DFT results

Compound, Symmetry, Method, Result, experiment
manganese disulfide (MnS2), P21/m, r2SCAN+rVV10, hull distance 0.0 meV atom⁻¹; cohesive energy E_c 4.00 eV per atom; calculated density 3.57 g/cm³, "MnS2 (hauerite, Pa-3): density = 3.5 g/cm³"
poitevinite (CuSO4·H2O), -, r2SCAN shifted to the HSE06 gap, index of refraction at 40° to the b-axis for a wavelength of 589 nm 1.64; index of refraction at 589 nm for light polarized 11° from the c-axis 1.69; principal refractive index at 589 nm (24° from a) 1.73, -
C7H14AgF3O3S4Si, P21, r2SCAN+rVV10, B/G 1.84; speed of longitudinal sound waves 3.05 km s⁻¹; transverse elastic wave velocity v_t 1.71 km s⁻¹; average sound velocity 1.91 km s⁻¹; θ_D 254 K; κ_min 0.72 W/(m·K), -
Ra2PaP3, C2/m, r2SCAN+rVV10, enthalpy of formation -1.22 eV per atom, -
Y3Ni8Rh, R-3m, r²SCAN, average QTAIM atomic volume of Y 14.3 Å3; average QTAIM atomic volume of Ni 13.9 Å3; average QTAIM atomic volume of Rh 19.9 Å3, -
MgZnMn4S8, C2/m, HSE06, theoretical minimum vertical gap between the valence and conduction bands 0.72 eV, -
PdAgAuSn2, P4/nmm, r²SCAN, volume 20.2 A^3/atom, -
Ta6Rh5Ir, Immm, r²SCAN, "bare plasma frequency ω_pl 6.67 eV; root-mean-square Fermi velocity 6.17 ×10⁵ m/s; product of electrical resistivity ρ and carrier mean free path λ 7.23 ×10⁻¹⁶ Ω m²; minimum plasma frequency 6.02 eV; ω_p,max 7.03 eV; resistivity × MFP along the best axis 6.61 ×10⁻¹⁶ Ω m²", -
ScW2Fe9, R-3m, r²SCAN, DOS at E_F 0.55 per eV per atom, -
GdOs2, P63/mmc, r²SCAN, imaginary part of the dielectric constant due to interband transitions at 0.5 eV 68; imaginary part of the dielectric constant due to interband transitions at 0.75 eV 58; imaginary part of the dielectric constant due to interband transitions at 1 eV 42; imaginary part of the dielectric constant due to interband transitions at 1.25 eV 41; imaginary part of the dielectric constant due to interband transitions at 1.5 eV 39; imaginary part of the dielectric constant due to interband transitions at 2 eV 33, -
LaYMg2Ag4, R-3m, r²SCAN, imaginary part of the dielectric constant due to interband transitions at 3 eV 6.9; imaginary part of the dielectric constant due to interband transitions at 5 eV 6.8, -
CsKMnI4, P21/m, r2SCAN+U+rVV10, main component V_zz of the EFG tensor at Cs -3.07 ×10²¹ V/m²; quadrupole asymmetry parameter for cesium 0.58; magnitude of C_Q(Cs) 0.254 MHz; maximum cesium nuclear quadrupole resonance (NQR) frequency 0.053 MHz; main component V_zz of the EFG tensor at K -0.78 ×10²¹ V/m²; quadrupole asymmetry parameter for potassium 0.70, -
Ba3Al2Se6, C2/c, r2SCAN+rVV10, bulk modulus 34 GPa, -
LaPtAuSn2, P4/nmm, r²SCAN, CIE L* 76; a* value -2; b* value 3; C*_ab 4, -
platinum ditelluride (PtTe2), P63mc, r2SCAN+rVV10, elastic stiffness constant C11 131 GPa; elastic stiffness constant C12 56.1 GPa; elastic stiffness constant C13 22.7 GPa; elastic stiffness constant C33 40.1 GPa; elastic stiffness constant C44 13.1 GPa, -
Ba2Au2Sn, C2/c, r²SCAN, reflectance (λ = 450 nm) 45 %; reflectance (λ = 550 nm) 51 %; reflectance (λ = 633 nm) 55 %; reflectance (λ = 650 nm) 55 %, -
Sc3MnIr4, P4/mmm, r²SCAN, DOS at E_F 0.33 per eV per atom, -
Cs2NdInCl6, P21/c, r2SCAN+rVV10, Cl 3p PDOS per atom integrated over occupied states 5.5; DOS-weighted average of E − E_VBM over occupied Cl 3p states -2.60 eV, -
Ca2Ir2In3Ga, Cm, r²SCAN, shear elastic modulus 25.8 GPa; elastic modulus (E) 69.2 GPa; Poisson's ratio σ 0.34; calculated density 8.46 g/cm³; bulk modulus −V(∂P/∂V) 71.0 GPa; elastic anisotropy index Aᵁ 4.6, -
FeNi4, Immm, r²SCAN, average QTAIM atomic volume of Fe 10.3 Å3; average QTAIM atomic volume of Ni 10.9 Å3, -
arsenic monoselenide (AsSe), P-3m1, r2SCAN+rVV10, DOS at E_F 0.011 per eV per atom, -
Ta4Nb3Pt, P4/mmm, r²SCAN, Ta 5d PDOS per atom integrated over occupied states 3.9; occupied Ta 5d band centre relative to E_F -2.02 eV; Nb 4d PDOS per atom integrated over occupied states 4.4; occupied Nb 4d band centre relative to E_F -1.87 eV; Pt 5d PDOS per atom integrated over occupied states 8.8; occupied Pt 5d band centre relative to E_F -4.36 eV, -
La3AuIn3, C2/m, r²SCAN, DOS at E_F 0.61 per eV per atom, -
Rb2OsBr4Cl2, C2/m, r2SCAN+rVV10, average QTAIM atomic volume of Rb 27.6 Å3; average QTAIM atomic volume of Os 14.8 Å3; average QTAIM atomic volume of Br 35.0 Å3; average QTAIM atomic volume of Cl 28.7 Å3, -
manganese selenide (MnSe), Amm2, r²SCAN, density of states effective mass for electrons 0.87 m0; conduction-band effective DOS at 300 K 2e+19 per cm³; ΔE to next CB (same spin) 0.18 eV; effective mass of holes 0.94 m0; valence-band density-of-states effective mass 2.8 m0; effective density of states in the valence band at 300 K 1.2e+20 per cm³, -
Ba2Sr6MnTi7O22, Cmm2, r2SCAN+U, energy separation to the next valence band of the same spin 0.11 eV, -
TaZnAl, Amm2, r²SCAN, distance between nearest zinc atoms 2.40 Å; shortest Zn–Al distance 2.43 Å; shortest Ta–Al distance 2.90 Å, -
Ba5PuN4F2, Amm2, r²SCAN, Pu spin moment magnitude (with SOC) 3.19 μ_B; total spin magnetic moment with spin-orbit coupling 3.82 μB per formula unit, -
LiTlHg2S4, I-42m, r2SCAN+rVV10, shortest Li–S distance 2.41 Å; shortest Hg–S distance 2.55 Å; shortest Tl–S distance 2.55 Å, -
Y6PtCu5, Cmmm, r²SCAN, average QTAIM atomic volume of Y 16.3 Å3; average QTAIM atomic volume of Pt 31.3 Å3; average QTAIM atomic volume of Cu 24.2 Å3, -
Ba2IrPdZn6, Fm-3m, r²SCAN, Ba 5p PDOS per atom integrated over occupied states 6.0; occupied Ba 5p band centre relative to E_F -14.23 eV; Ir 5d PDOS per atom integrated over occupied states 8.7; occupied Ir 5d band centre relative to E_F -2.64 eV; Pd 4d PDOS per atom integrated over occupied states 9.6; occupied Pd 4d band centre relative to E_F -3.49 eV, -
InGa6Al, P4/mmm, r²SCAN, spectral width of the hyperbolic regime 0.00 eV; average interband ε₂ between 800 and 2500 nm 98, -